Simulation summary

We ran BEEF-vdW on hexagonal La2Ni2GeSi(11-20) (space group No. 187) (6.1 Å film) and found that its work function is 3.55 eV. Experiment gives Ag (Fm-3m) a mean surface energy of 1.13 J/m². When Ag(311) (9.8 Å film) is calculated with EAM (force field), the surface energy is 0.76 J/m². When the (10-10) surface of Mn5Si (space group P-62m) (3.7 Å film) is calculated with GGA-PBEsol (remark: doubtful), the work function is 4.36 eV. We ran rVV10 on a niobium-on-hafnium substitution (Nb_Hf) (site 5 of 5) in trigonal Hf5Se7Te3 (space group No. 156) (1 in 15) and found that its density of states within about 0.4 eV of the Fermi level is 0.294 states/eV per atom. When rhombohedral MgSc2Se (space group No. 166) is calculated with LDA, the density of states within about 0.2 eV of the Fermi level is 0.773 states/eV per atom and the mean Fermi velocity is 2.718 10⁵ m/s. We ran r²SCAN on a neutral indium vacancy (V_In) (site 1 of 2) in tetragonal CrAu12In3 (space group No. 123) (32-atom cell) (remark: doubtful) and found that its net spin moment of the cell is 8.602 μB. When hexagonal Ca3PdAl3Ge2(10-10) (space group No. 189) (18.0 Å film) is calculated with GGA-PBEsol, the computed band gap is 0.00 eV. When tetragonal BeHgS2(110) (space group No. 122) (7.7 Å film) is calculated with GGA-PBEsol, the computed smallest direct gap is 2.144 eV. When a neutral gold-on-indium antisite (Au_In) (site 5 of 6) in triclinic AgIn6Au5Sn3 (space group No. 1) (30-atom cell) is calculated with r²SCAN, the largest shift of a host atom is 0.177 Å. When a neutral indium vacancy (V_In) (next to 1 As, 2 In and 3 Sb) in triclinic In3AsSb2 (space group No. 1) (36-atom cell, from the pure elements) is calculated with mBEEF (remark: doubtful: it includes the strain energy of another functional's geometry), the formation energy is 0.34 eV. When the (11-20) surface of IrO3 (space group R-3c) (7.2 Å film) is calculated with vdW-DF2, the work function is 6.72 eV. When monoclinic Ga3Al2P4Sb (space group No. 8) is calculated with PET-OMat-S (machine-learned potential), the volume is 22.5 Å³ per atom. When monoclinic Co4Pd2PtMn2 (space group No. 12) is calculated with r²SCAN, the density of states within about 0.4 eV of the Fermi level is 0.675 states/eV per atom, the spin polarisation near the Fermi level is -54.89 % and the largest spin moment on one atom is 3.720 μB. We ran GGA-PBEsol on TiCuAl (space group P-6m2) and found that its lowest optical phonon at the zone centre (negative if imaginary) is 110.4 cm⁻¹. When the (11-20) surface of SrCoSeO6 (space group P312) (7.3 Å film) is calculated with MACE-MPA-0 (machine-learned potential), the surface energy is 0.73 J/m². We ran SG4 on orthorhombic Sc6Cu5Zn(010) (space group No. 65) (6.8 Å film) (remark: doubtful) and found that its density of states within about 0.2 eV of the Fermi level is 0.991 states/eV per atom.